clean (100) surface of TiN, reaction Mo(CO)6 → Mo(CO)5* + CO* at a full inhibitor layer of 1,3-dimethylimidazol-2-ylidene (bound by IMe → C5H7N2* + ½ H2; 3.4 per nm²), simulation cell cross-section 1.78 nm² by r²SCAN+rVV10 (remark: not checked against measurements; an unconfirmed saddle; its electronic state is in doubt; the adsorbed precursor is ionized, so this holds only at about one per cell) -> activation barrier relative to the adsorbed state 0.50 eV